Simulation summary

crystal, symmetry, functional, result
Ge2B2O5, P1, r²SCAN, elastic constant (C11) 100 GPa; elastic constant (C12) 30.4 GPa; elastic constant (C13) 29.0 GPa; elastic constant (C22) 75.7 GPa; elastic constant (C23) 17.8 GPa; elastic constant (C33) 131 GPa
Mg₃Zr₂NbN₆ (magnesium zirconium niobium nitride), "C2/m, #12", r²SCAN, elastic constant (C11) 329 GPa; elastic constant (C12) 112 GPa; elastic constant (C13) 133 GPa; elastic constant (C22) 454 GPa; elastic constant (C23) 73.5 GPa; elastic constant (C33) 390 GPa
Cs₂PbO₃ (cesium lead oxide), "Cmcm, #63", r²SCAN, elastic constant (C11) 72.0 GPa; elastic constant (C12) 28.4 GPa; elastic constant (C13) 15.4 GPa; elastic constant (C22) 66.2 GPa; elastic constant (C23) 28.8 GPa; elastic constant (C33) 97.2 GPa
WRhPt intermetallic, "Imm2, #44", r²SCAN, elastic constant (C44) 212 GPa; elastic constant (C55) 98.4 GPa; elastic constant (C66) 195 GPa
Y₆Sb₃As₂Se, "C2/m, #12", r2SCAN+rVV10, elastic constant (C11) 169 GPa; elastic constant (C12) 25.9 GPa; elastic constant (C13) 27.6 GPa; elastic constant (C22) 135 GPa; elastic constant (C23) 62.4 GPa; elastic constant (C33) 133 GPa
ScHfGa₄ intermetallic, "Immm, #71", r²SCAN, elastic constant (C44) 84.8 GPa; elastic constant (C55) 56.4 GPa; elastic constant (C66) 85.5 GPa
Sr2PtN2, I4/mmm, r²SCAN, elastic constant (C11) 124 GPa; elastic constant (C12) 45.9 GPa; elastic constant (C13) 42.2 GPa; elastic constant (C33) 209 GPa; elastic constant (C44) 32.1 GPa; elastic constant (C66) 53.4 GPa
Gd₂AlGe₆ (gadolinium aluminum germanide), "C2/m, #12", r²SCAN, elastic constant (C11) 124 GPa; elastic constant (C12) 74.8 GPa; elastic constant (C13) 44.2 GPa; elastic constant (C22) 127 GPa; elastic constant (C23) 39.9 GPa; elastic constant (C33) 157 GPa